Zr4Ni7Ge6 [#229] was studied in TPSS, where its density of states within about 0.4 eV of the Fermi level equals 0.768 states/eV per atom. W4Ge3Si5 [#8] (+2.4% biaxial strain in the (010) plane) was studied in AM05, where its density of states within about 0.4 eV of the Fermi level equals 0.208 states/eV per atom, its energy relative to the unstrained cell equals 26.38 meV/atom and its mean in-plane stress, positive in tension equals 11.57 GPa. Within BEEF-vdW, Ta4MoSSe9 [R3m] (+1.2% biaxial strain in the (0001) plane) is found to have a density of states within about 0.4 eV of the Fermi level of 0.547 states/eV per atom. Rh2O3(II)-type Fe2O3 [#60] (+1% uniaxial strain along [100], other dimensions held) was studied in PBEsol, where its density of states within about 0.4 eV of the Fermi level equals 0.807 states/eV per atom, its spin polarisation near the Fermi level equals -81.75 % and its largest spin moment on one atom equals 0.861 μB. As measured, unstrained Fe2O3 (α, corundum, R-3c) has an ordered moment of 5 μB (for Fe, approximate, neutron diffraction). Within r2SCAN, Nb2WReS8 [#25] (on the lattice of Nb2WReSe8) is found to have a density of states within about 0.4 eV of the Fermi level of 0.345 states/eV per atom, a spin polarisation near the Fermi level of -32.40 % and a largest spin moment on one atom of 0.466 μB. Within r2SCAN, Ta4MoSe10 [R3m] is found to have a density of states within about 0.4 eV of the Fermi level of 0.514 states/eV per atom. Within TASK, LaCoNb2O7Br [P4/mmm] (+1.5% biaxial strain in the (001) plane) is found to have a density of states within about 0.4 eV of the Fermi level of 0.246 states/eV per atom, a spin polarisation near the Fermi level of -95.13 % and a largest spin moment on one atom of 2.694 μB. Within r2SCAN+SOC, GeSnC [#74] (remark: doubtful: the cells may differ in a second way, such as a distortion that only some of them made, so their differences needn't come from the stated change) is found to have a density of states within about 0.4 eV of the Fermi level of 0.247 states/eV per atom. Within OFR2, Pt3Tl7 [#229] (on the lattice of Pt3In7) (remark: doubtful) is found to have a density of states within about 0.4 eV of the Fermi level of 0.295 states/eV per atom. Sn2FeTe2F2 [#115] was studied in PBEsol, where its density of states within about 0.4 eV of the Fermi level equals 0.505 states/eV per atom and its largest spin moment on one atom equals 2.568 μB. HgSnBi2 [#225] was studied in v2-sregTM, where its density of states within about 0.4 eV of the Fermi level equals 0.571 states/eV per atom. Within r2SCAN, NbAl2Co [#139] (no spin) is found to have a density of states within about 0.4 eV of the Fermi level of 1.076 states/eV per atom. CrZn3 [#139] (spins alternating (001) planes) was studied in r2SCAN, where its density of states within about 0.4 eV of the Fermi level equals 0.487 states/eV per atom, its largest spin moment on one atom equals 3.550 μB and its energy relative to the ferromagnetic start equals 103.8 meV per Cr atom. Within HSE06, Fe14AlPb [#65] (remark: doubtful: the cell isn't fully relaxed) is found to have a density of states within about 0.4 eV of the Fermi level of 0.339 states/eV per atom, a spin polarisation near the Fermi level of -26.85 % and a largest spin moment on one atom of 3.194 μB. Ti2Se3Te [P-6m2] (on the lattice of Mo2Se3Te) was studied in r2SCAN+D3(BJ), where its density of states within about 0.4 eV of the Fermi level equals 0.530 states/eV per atom. WCo3 [#166] was studied in N12, where its density of states within about 0.4 eV of the Fermi level equals 0.869 states/eV per atom, its spin polarisation near the Fermi level equals -7.58 % and its largest spin moment on one atom equals 0.357 μB. Ru5Ni2Ge4 [#156] was studied in PBEsol, where its density of states within about 0.4 eV of the Fermi level equals 0.773 states/eV per atom. Within PBEsol, ReNi5Al [#123] is found to have a density of states within about 0.4 eV of the Fermi level of 0.888 states/eV per atom, a shear modulus (Hill average) of 64.04 GPa, a Young's modulus (Hill average) of 171.8 GPa, an elastic constant C11 of 255.2 GPa, an elastic constant C12 of 190.1 GPa and an elastic constant C13 of 140.6 GPa. Hf2ZrSn2Te10 [#164] was studied in optB88-vdW, where its density of states within about 0.4 eV of the Fermi level equals 0.348 states/eV per atom. Within HSE06, Ni4Cu5Sn3 [#156] (+1% biaxial strain in the (11-20) plane, other dimensions held) is found to have a density of states within about 0.4 eV of the Fermi level of 0.332 states/eV per atom, an energy relative to the unstrained cell of 2.617 meV/atom and a mean in-plane stress, positive in tension of 3.027 GPa. Within HSE12s, In2SnGeGa2Se6 [#38] (+0.75% biaxial strain in the (001) plane) is found to have a density of states within about 0.4 eV of the Fermi level of 0.326 states/eV per atom. Within LDA, trüstedtite (Ni3Se4) (+1.5% biaxial strain in the (001) plane) is found to have a density of states within about 0.4 eV of the Fermi level of 0.667 states/eV per atom. Within PBEsol, CoNi2Ag3Al6 [#6] is found to have a density of states within about 0.4 eV of the Fermi level of 0.323 states/eV per atom, a spin polarisation near the Fermi level of -4.04 % and a largest spin moment on one atom of 0.305 μB. TiSb4 [#72] (on the lattice of TiBi4) was studied in rVV10, where its density of states within about 0.4 eV of the Fermi level equals 0.718 states/eV per atom. Pt3CuNiAl3 [#107] (+2% biaxial strain in the (100) plane) was studied in PBEsol, where its density of states within about 0.4 eV of the Fermi level equals 0.471 states/eV per atom, its energy relative to the unstrained cell equals 8.269 meV/atom and its mean in-plane stress, positive in tension equals 5.219 GPa. TiAl2 [#141] was studied in vdW-DF-cx, where its density of states within about 0.4 eV of the Fermi level equals 0.460 states/eV per atom. FePb2C6As6 [P-31m] was studied in mBEEF, where its density of states within about 0.4 eV of the Fermi level equals 0.444 states/eV per atom. AlBNSb [#156] was studied in optB88-vdW, where its density of states within about 0.4 eV of the Fermi level equals 0.242 states/eV per atom. Mn3NiAl4 [#12] was studied in r2SCAN, where its density of states within about 0.4 eV of the Fermi level equals 0.470 states/eV per atom, its spin polarisation near the Fermi level equals -27.36 %, its largest spin moment on one atom equals 3.214 μB and its energy relative to the Pmmm order equals -3.231 meV/atom. Within PBEsol, ScMo2AlIn3 [#65] (Cmmm order with 50% unlike pairs) is found to have a density of states within about 0.4 eV of the Fermi level of 0.567 states/eV per atom, a shear modulus (Hill average) of 63.16 GPa, a Young's modulus (Hill average) of 162.7 GPa, a highest zone-centre vibration of the computed cell of 311.5 cm⁻¹, an energy relative to the Fmm2 order of -0.794 meV/atom and a Poisson's ratio (Hill average) of 0.288. AgCu2O4 [#2] (P-1 order with 67% unlike pairs) was studied in optPBE-vdW, where its density of states within about 0.4 eV of the Fermi level equals 0.450 states/eV per atom. Th3P4-type La3Te4 (+1% uniaxial strain along [110]) was studied in r2SCAN, where its density of states within about 0.4 eV of the Fermi level equals 0.792 states/eV per atom, its energy relative to the unstrained cell equals 0.611 meV/atom and its uniaxial stress, positive in tension equals 0.562 GPa.